Calculated properties

| Crystal | Functional | Remark | Distance from the center of the largest interstitial hole to the nearest nucleus [angstrom] |
|---|---|---|---|
| (60-61) twin boundary in WC-type TaN | DFT (r2SCAN) | a lower structure may exist | 2.15 |
| hcp Hf (10-16)[1-210] symmetric tilt grain boundary | DFT (r2SCAN) | - | 2.32 |